With r²SCAN+rVV10, we obtain for a surface Ta atom (bonded to 5 N, and to C of the adsorbate; 0.6 Å below the adsorbate-free surface's top heavy atom) beside intact adsorbed Pt(MeCp)Me3 on distorted cubic TaN(100) without adsorbates (θ = 0.65 nm⁻²) (remark: the thin slab distorts; the surface is metastable, as it has a lower form; partly dissociated, with a bond stretched by over 18%) a minimum Ta–N bond length of 2.17 angstrom, a Ta-N bond length (max) of 2.29 angstrom and a d(Ta–C_ads) of 2.32 angstrom.